Computed values

Within DFT (r2SCAN), Eu3MgSi2O8 (C2/c) is found to have an E_f of -3.20 eV/atom.